Relaxed structures from a DFT study of Mo on Si's site at the 30° Shockley partial in Si (Fd-3m)

They can include metastable forms and reference structures, such as a clean host or a free molecule. Learned potentials proposed many of the starting structures, and made any amorphous part.

The defect in the dipole's cell (MoSi575, charge +1, net moment 1 μB), relaxed in r2SCAN:
576
Lattice="20.5541 -18.8822 0.9265 19.5229 18.8822 -0.7957 0 0 15.3992" pbc="T T T"
Si 11.992 9.029 -0.321
Si 27.573 9.812 -0.258
Si 16.501 5.889 -0.151
Si 25.389 6.664 -0.16
Si 25.366 9.014 -0.178
Si 14.225 9.831 -0.219
Si 14.241 12.208 -0.217
Si 16.553 3.533 -0.081
Si 23.232 3.528 -0.053
Si 23.177 5.88 -0.114
Si 18.727 6.668 -0.119
Si 18.706 9.026 -0.142
Si 20.931 9.805 -0.133
Si 20.937 12.162 -0.112
Si 23.157 12.945 -0.133
Si 16.488 12.967 -0.136
Si 16.535 15.328 -0.078
Si 23.19 15.302 -0.073
Si 21.023 2.74 -0.036
Si 18.781 16.11 -0.038
Si 12.381 -0.411 0.143
Si 18.922 -0.396 0.087
Si 14.554 0.389 0.072
Si 21.13 0.387 0.072
Si 12.423 -2.779 0.268
Si 25.758 -2.751 0.271
Si 28.09 -6.664 0.41
Si 10.289 -6.036 0.438
Si 10.284 -3.727 0.437
Si 30.324 -5.846 0.51
Si 30.337 -3.458 0.461
Si 8.051 -6.735 0.556
Si 5.874 -2.778 0.668
Si 32.594 -2.695 0.803
Si 5.948 -0.396 0.84
Si 3.783 0.406 0.924
Si 39.49 -0.4 1.021
Si 37.277 0.403 1.041
Si 32.777 -0.341 1.192
Si 4.062 2.76 1.154
Si 6.331 3.526 1.24
Si 6.377 5.891 1.317
Si 33.109 3.626 1.428
Si 33.139 5.96 1.486
Si 8.626 6.644 1.518
Si 10.877 9.835 1.579
Si 9.182 -0.625 1.717
Si 10.951 2.692 1.681
Si 30.91 2.887 1.701
Si 13.138 5.879 1.68
Si 28.693 6.739 1.651
Si 15.354 9.039 1.721
Si 28.688 9.071 1.652
Si 13.176 3.515 1.765
Si 26.543 3.548 1.822
Si 19.845 5.882 1.816
Si 26.505 5.9 1.762
Si 15.368 6.674 1.754
Si 22.063 6.663 1.811
Si 22.039 9.016 1.791
Si 17.588 9.814 1.776
Si 24.256 9.796 1.757
Si 24.253 12.145 1.775
Si 17.601 12.175 1.793
Si 19.832 12.954 1.818
Si 17.683 2.746 1.869
Si 24.348 2.745 1.877
Si 19.901 3.527 1.878
Si 19.878 15.312 1.879
Si 22.106 16.103 1.872
Si 15.603 -0.398 2.046
Si 22.266 -0.402 1.999
Si 28.814 -0.385 1.988
Si 11.245 0.366 2.039
Si 17.81 0.394 2.012
Si 24.464 0.392 1.978
Si 17.946 -16.119 2.074
Si 20.178 -15.323 2.062
Si 20.238 -12.965 2.144
Si 20.18 -3.535 2.12
Si 15.729 -2.751 2.132
Si 22.397 -2.754 2.129
Si 22.469 -12.182 2.164
Si 15.827 -12.149 2.202
Si 15.827 -9.802 2.231
Si 22.487 -9.822 2.197
Si 18.042 -9.022 2.192
Si 24.719 -9.044 2.245
Si 18.018 -6.67 2.182
Si 24.709 -6.682 2.227
Si 13.574 -5.9 2.246
Si 20.236 -5.889 2.173
Si 13.529 -3.548 2.195
Si 26.903 -3.533 2.233
Si 26.94 -5.896 2.306
Si 9.167 -2.885 2.328
Si 29.126 -2.713 2.311
Si 30.875 0.615 2.262
Si 29.201 -9.856 2.403
Si 11.389 -9.055 2.358
Si 11.377 -6.719 2.376
Si 31.451 -6.666 2.463
Si 6.943 -5.963 2.502
Si 6.959 -3.623 2.545
Si 33.697 -5.9 2.641
Si 33.743 -3.536 2.702
Si 7.247 0.36 2.694
Si 36.008 -2.77 2.793
Si 2.701 -0.408 2.832
Si 0.506 0.399 2.864
Si 36.272 -0.413 2.99
Si 34.109 0.397 3.039
Si 7.474 2.701 3.149
Si 34.202 2.769 3.291
Si 32.031 6.728 3.429
Si 9.746 3.429 3.536
Si 9.753 5.82 3.477
Si 11.994 9.024 3.531
Si 29.788 3.725 3.581
Si 29.794 6.032 3.573
Si 11.989 6.644 3.579
Si 14.232 9.81 3.639
Si 27.58 9.817 3.604
Si 14.256 12.177 3.65
Si 14.322 2.737 3.732
Si 27.656 2.765 3.74
Si 16.495 5.891 3.701
Si 23.183 5.884 3.739
Si 18.724 6.668 3.733
Si 25.392 6.677 3.692
Si 18.705 9.027 3.709
Si 25.369 9.026 3.676
Si 20.931 9.808 3.718
Si 20.94 12.166 3.737
Si 23.165 12.946 3.717
Si 16.496 12.952 3.724
Si 21.028 2.742 3.816
Si 16.548 3.531 3.773
Si 23.235 3.53 3.798
Si 16.551 15.311 3.789
Si 23.208 15.305 3.774
Si 18.789 16.104 3.822
Si 18.958 -0.394 3.933
Si 25.525 -0.403 3.942
Si 21.162 0.39 3.921
Si 27.694 0.399 3.884
Si 21.269 -16.119 3.977
Si 16.884 -15.308 4.028
Si 23.514 -15.326 4.01
Si 19.059 -2.748 4.034
Si 12.229 -0.427 4.049
Si 14.444 0.388 3.954
Si 16.922 -12.953 4.105
Si 23.576 -12.966 4.09
Si 19.141 -12.17 4.079
Si 19.149 -9.814 4.113
Si 21.372 -9.034 4.118
Si 21.352 -6.677 4.107
Si 16.906 -5.889 4.108
Si 23.577 -5.901 4.136
Si 16.851 -3.537 4.057
Si 23.526 -3.545 4.075
Si 12.416 -2.772 4.126
Si 25.745 -2.751 4.118
Si 25.818 -12.192 4.159
Si 25.844 -9.824 4.183
Si 14.718 -9.023 4.165
Si 14.696 -6.675 4.158
Si 12.512 -9.825 4.25
Si 28.084 -9.046 4.3
Si 28.093 -6.666 4.255
Si 10.245 -5.911 4.297
Si 30.331 -5.847 4.349
Si 10.224 -3.55 4.302
Si 30.345 -3.458 4.29
Si 8.045 -6.721 4.417
Si 5.914 -2.802 4.514
Si 32.633 -2.741 4.625
Si 6.117 -0.437 4.632
Si 3.903 0.386 4.731
Si 30.939 0.607 4.721
Si 33 -0.408 4.94
Si 39.507 -0.41 4.919
Si 37.326 0.4 4.958
Si 4.077 2.75 4.993
Si 6.341 3.514 5.073
Si 33.141 3.62 5.24
Si 6.384 5.883 5.158
Si 33.149 5.956 5.321
Si 30.949 2.855 5.389
Si 8.63 6.64 5.363
Si 10.875 9.835 5.427
Si 10.922 2.679 5.546
Si 13.128 5.868 5.536
Si 28.7 6.724 5.532
Si 28.693 9.059 5.522
Si 13.16 3.5 5.619
Si 26.505 5.899 5.613
Si 15.361 6.666 5.611
Si 15.352 9.031 5.583
Si 22.038 9.016 5.643
Si 17.588 9.807 5.631
Si 24.256 9.792 5.613
Si 24.248 12.142 5.635
Si 29.003 -0.363 5.723
Si 17.689 2.749 5.718
Si 24.349 2.742 5.731
Si 19.907 3.529 5.73
Si 26.542 3.548 5.656
Si 19.849 5.884 5.668
Si 22.067 6.664 5.663
Si 17.605 12.167 5.651
Si 19.836 12.952 5.672
Si 19.887 15.31 5.735
Si 22.116 16.104 5.72
Si 17.833 0.396 5.837
Si 17.964 -16.115 5.931
Si 20.188 -15.317 5.92
Si 15.636 -0.399 5.854
Si 22.258 -0.403 5.877
Si 24.457 0.39 5.864
Si 20.241 -12.96 5.996
Si 22.47 -12.174 6.016
Si 15.834 -12.148 6.044
Si 22.49 -9.815 6.046
Si 18.044 -9.022 6.043
Si 18.017 -6.67 6.035
Si 20.234 -5.89 6.025
Si 13.536 -3.553 6.044
Si 20.178 -3.536 5.972
Si 15.734 -2.752 5.974
Si 22.394 -2.756 5.981
Si 11.088 0.347 5.989
Si 15.828 -9.801 6.079
Si 24.723 -9.037 6.096
Si 24.717 -6.674 6.075
Si 13.579 -5.905 6.088
Si 26.921 -3.518 6.071
Si 29.157 -2.698 6.141
Si 11.391 -9.062 6.18
Si 11.381 -6.726 6.176
Si 26.952 -5.885 6.15
Si 29.202 -9.859 6.251
Si 31.448 -6.665 6.311
Si 9.14 -2.875 6.307
Si 6.937 -5.97 6.369
Si 6.941 -3.629 6.43
Si 33.697 -5.915 6.495
Si 33.747 -3.553 6.553
Si 36.004 -2.772 6.647
Si 2.763 -0.407 6.65
Si 7.081 0.389 6.646
Si 0.568 0.397 6.707
Si 36.219 -0.409 6.867
Si 34.046 0.432 6.889
Si 9.136 -0.622 6.959
Si 7.444 2.72 7.018
Si 34.189 2.785 7.132
Si 9.745 5.828 7.332
Si 32.041 6.723 7.268
Si 9.73 3.439 7.392
Si 29.853 3.546 7.382
Si 29.848 5.904 7.408
Si 11.984 6.648 7.43
Si 11.991 9.029 7.382
Si 25.398 6.658 7.55
Si 25.369 9.009 7.532
Si 14.228 9.82 7.497
Si 27.579 9.797 7.463
Si 14.248 12.193 7.517
Si 14.332 2.736 7.579
Si 27.672 2.761 7.568
Si 16.552 3.534 7.622
Si 16.5 5.891 7.552
Si 23.183 5.879 7.593
Si 18.726 6.669 7.583
Si 18.705 9.026 7.563
Si 20.929 9.807 7.57
Si 20.935 12.163 7.593
Si 23.156 12.946 7.571
Si 16.494 12.957 7.576
Si 16.547 15.316 7.646
Si 23.188 15.303 7.632
Si 27.88 0.424 7.671
Si 21.03 2.739 7.671
Si 23.242 3.528 7.651
Si 18.79 16.107 7.674
Si 21.286 -16.118 7.827
Si 12.378 -0.412 7.843
Si 18.925 -0.396 7.795
Si 25.663 -0.403 7.761
Si 14.551 0.389 7.773
Si 21.135 0.386 7.782
Si 16.883 -15.31 7.878
Si 23.527 -15.327 7.854
Si 23.582 -12.967 7.935
Si 19.142 -12.169 7.93
Si 16.844 -3.535 7.909
Si 23.537 -3.537 7.92
Si 19.054 -2.749 7.886
Si 16.922 -12.954 7.952
Si 25.824 -12.197 8.004
Si 19.151 -9.813 7.962
Si 25.847 -9.828 8.03
Si 14.714 -9.028 8.015
Si 21.375 -9.031 7.969
Si 14.687 -6.679 8.01
Si 21.359 -6.674 7.955
Si 16.898 -5.888 7.959
Si 23.586 -5.895 7.984
Si 12.422 -2.78 7.968
Si 25.766 -2.755 7.961
Si 12.501 -9.814 8.096
Si 28.085 -9.046 8.148
Si 28.092 -6.665 8.103
Si 10.288 -6.036 8.139
Si 10.282 -3.727 8.138
Si 30.337 -3.454 8.137
Si 30.329 -5.845 8.2
Si 8.055 -6.744 8.272
Si 5.873 -2.777 8.372
Si 32.625 -2.762 8.472
Si 5.944 -0.395 8.546
Si 3.777 0.406 8.633
Si 33.01 -0.436 8.787
Si 39.53 -0.406 8.758
Si 37.334 0.398 8.805
Si 4.06 2.761 8.857
Si 6.329 3.527 8.94
Si 6.376 5.891 9.018
Si 33.153 3.609 9.108
Si 33.152 5.95 9.164
Si 8.625 6.645 9.218
Si 30.966 2.823 9.314
Si 10.874 9.84 9.279
Si 9.181 -0.624 9.416
Si 10.949 2.693 9.38
Si 13.136 5.879 9.381
Si 28.735 6.657 9.359
Si 15.353 9.036 9.434
Si 28.71 9.019 9.368
Si 13.174 3.516 9.464
Si 26.58 3.519 9.508
Si 19.845 5.881 9.518
Si 26.526 5.876 9.472
Si 15.366 6.672 9.46
Si 22.063 6.663 9.513
Si 22.038 9.016 9.493
Si 17.586 9.813 9.482
Si 24.256 9.794 9.46
Si 24.254 12.144 9.478
Si 17.6 12.174 9.506
Si 19.831 12.954 9.525
Si 31.072 0.497 9.606
Si 17.683 2.744 9.569
Si 24.37 2.736 9.581
Si 19.902 3.526 9.579
Si 19.878 15.311 9.592
Si 22.105 16.104 9.579
Si 15.599 -0.4 9.746
Si 22.294 -0.404 9.701
Si 28.911 -0.422 9.668
Si 11.242 0.366 9.738
Si 17.805 0.392 9.712
Si 24.512 0.387 9.666
Si 17.964 -16.116 9.781
Si 20.19 -15.32 9.768
Si 20.242 -12.963 9.845
Si 20.185 -3.534 9.819
Si 15.727 -2.754 9.831
Si 22.406 -2.756 9.828
Si 15.838 -12.152 9.895
Si 22.472 -12.18 9.864
Si 15.829 -9.804 9.927
Si 22.489 -9.82 9.896
Si 18.045 -9.022 9.891
Si 24.721 -9.044 9.945
Si 18.021 -6.67 9.881
Si 24.711 -6.682 9.924
Si 13.573 -5.907 9.944
Si 20.24 -5.888 9.873
Si 13.528 -3.553 9.894
Si 26.907 -3.54 9.921
Si 26.943 -5.902 10.003
Si 9.167 -2.884 10.029
Si 29.14 -2.748 10.014
Si 29.2 -9.854 10.104
Si 11.394 -9.067 10.052
Si 11.377 -6.727 10.074
Si 31.445 -6.659 10.166
Si 6.942 -5.962 10.206
Si 6.959 -3.622 10.247
Si 33.682 -5.877 10.36
Si 33.707 -3.501 10.443
Si 7.249 0.363 10.394
Si 35.986 -2.766 10.499
Si 2.704 -0.408 10.552
Si 0.511 0.398 10.599
Si 36.221 -0.408 10.718
Si 34.035 0.394 10.799
Si 7.475 2.704 10.849
Si 34.204 2.768 10.992
Si 32.07 6.716 11.121
Si 9.746 3.431 11.236
Si 9.752 5.823 11.177
Si 11.991 9.03 11.232
Si 29.844 3.61 11.254
Si 29.861 5.963 11.312
Si 11.988 6.648 11.278
Si 14.225 9.824 11.345
Si 27.586 9.802 11.296
Si 14.319 2.736 11.431
Si 16.494 5.886 11.401
Si 23.187 5.879 11.435
Si 18.722 6.667 11.432
Si 25.4 6.664 11.39
Si 18.704 9.025 11.41
Si 25.372 9.016 11.374
Si 20.929 9.807 11.418
Si 14.24 12.198 11.362
Si 20.941 12.165 11.439
Si 23.165 12.948 11.416
Si 16.484 12.965 11.429
Si 21.033 2.74 11.512
Si 27.673 2.74 11.465
Si 16.545 3.528 11.472
Si 23.244 3.525 11.494
Si 16.527 15.326 11.5
Si 23.21 15.306 11.475
Si 18.772 16.107 11.526
Si 18.96 -0.397 11.627
Si 25.555 -0.42 11.648
Si 27.765 0.339 11.615
Si 21.168 0.388 11.612
Si 21.27 -16.117 11.687
Si 16.885 -15.306 11.73
Si 23.514 -15.325 11.716
Si 19.06 -2.75 11.732
Si 12.226 -0.429 11.748
Si 14.44 0.386 11.652
Si 16.924 -12.951 11.805
Si 23.575 -12.966 11.792
Si 19.143 -12.167 11.779
Si 19.151 -9.811 11.813
Si 21.376 -9.03 11.818
Si 21.357 -6.673 11.806
Si 16.907 -5.891 11.807
Si 23.586 -5.897 11.837
Si 16.851 -3.539 11.755
Si 23.536 -3.539 11.776
Si 12.416 -2.775 11.824
Si 25.772 -2.766 11.824
Mo 30.177 1.129 11.782
Si 25.817 -12.192 11.86
Si 12.513 -9.829 11.948
Si 25.842 -9.825 11.884
Si 14.722 -9.029 11.864
Si 14.695 -6.679 11.857
Si 28.08 -9.047 12.002
Si 28.086 -6.669 11.958
Si 10.246 -5.916 11.995
Si 10.225 -3.554 12
Si 30.33 -3.471 12.004
Si 8.049 -6.731 12.111
Si 30.317 -5.853 12.055
Si 5.914 -2.796 12.213
Si 32.534 -2.579 12.306
Si 6.125 -0.433 12.333
Si 3.915 0.388 12.437
Si 32.45 -0.134 12.479
Si 39.46 -0.406 12.637
Si 37.259 0.402 12.689
Si 4.08 2.752 12.696
Si 6.344 3.516 12.774
Si 33.145 3.655 12.939
Si 6.385 5.885 12.859
Si 33.157 5.984 13.04
Si 8.631 6.643 13.064
Si 10.874 9.841 13.129
Si 10.923 2.679 13.245
Si 13.128 5.869 13.234
Si 28.708 6.697 13.235
Si 28.699 9.044 13.207
Si 31.021 2.79 13.295
Si 13.16 3.501 13.318
Si 26.509 5.884 13.31
Si 15.36 6.665 13.309
Si 15.352 9.03 13.278
Si 22.038 9.014 13.338
Si 17.586 9.81 13.329
Si 24.255 9.792 13.306
Si 24.25 12.142 13.329
Si 17.603 12.17 13.346
Si 17.687 2.745 13.414
Si 24.352 2.74 13.429
Si 19.904 3.527 13.424
Si 26.556 3.528 13.385
Si 19.847 5.881 13.363
Si 22.065 6.662 13.356
Si 19.835 12.953 13.369
Si 19.884 15.311 13.43
Si 22.114 16.104 13.416
Si 17.832 0.393 13.531
Si 17.946 -16.115 13.64
Si 20.176 -15.317 13.624
Si 15.634 -0.4 13.55
Si 22.259 -0.406 13.563
Si 29.093 -0.314 13.561
Si 24.461 0.389 13.563
Si 20.236 -12.96 13.698
Si 22.467 -12.173 13.717
Si 15.845 -12.141 13.749
Si 22.491 -9.812 13.747
Si 18.047 -9.019 13.743
Si 18.019 -6.668 13.735
Si 20.236 -5.889 13.725
Si 13.535 -3.555 13.742
Si 20.179 -3.535 13.67
Si 15.733 -2.754 13.673
Si 22.398 -2.757 13.681
Si 11.091 0.347 13.689
Si 15.831 -9.795 13.781
Si 24.725 -9.031 13.797
Si 24.723 -6.665 13.778
Si 13.579 -5.908 13.786
Si 26.942 -3.495 13.79
Si 11.393 -9.068 13.879
Si 11.381 -6.73 13.874
Si 26.959 -5.871 13.856
Si 29.188 -2.67 13.87
Si 29.201 -9.856 13.952
Si 31.439 -6.658 14.015
Si 9.143 -2.875 14.006
Si 6.937 -5.965 14.057
Si 6.942 -3.626 14.123
Si 33.665 -5.843 14.181
Si 33.679 -3.452 14.232
Si 35.953 -2.739 14.342
Si 2.761 -0.407 14.344
Si 7.09 0.391 14.345
Si 0.563 0.398 14.397
Si 36.001 -0.366 14.54
Si 33.732 0.452 14.541
Si 9.141 -0.623 14.659
Si 7.448 2.721 14.718
Si 34.132 2.777 14.862
Si 9.747 5.828 15.031
Si 32.035 6.736 14.985
Si 9.733 3.44 15.092
Si 29.833 5.946 15.139
Si 11.986 6.649 15.129
Si 29.834 3.6 15.158
Si 14.334 2.736 15.277
Si 27.663 2.755 15.309
Si 27.812 0.407 15.395
Si 21.282 -16.118 15.526
Si 25.61 -0.403 15.479
Si 16.844 -15.316 15.579
Si 23.525 -15.327 15.554
Si 23.58 -12.967 15.635
Si 19.133 -12.174 15.632
Si 16.844 -3.534 15.607
Si 23.532 -3.54 15.624
Si 19.053 -2.749 15.584
Si 16.91 -12.959 15.661
Si 25.823 -12.197 15.704
Si 19.147 -9.816 15.664
Si 25.846 -9.827 15.731
Si 14.714 -9.024 15.717
Si 21.372 -9.034 15.669
Si 14.687 -6.675 15.711
Si 21.356 -6.676 15.656
Si 16.898 -5.887 15.659
Si 23.582 -5.897 15.686
Si 12.499 -9.803 15.803
Si 28.083 -9.045 15.85
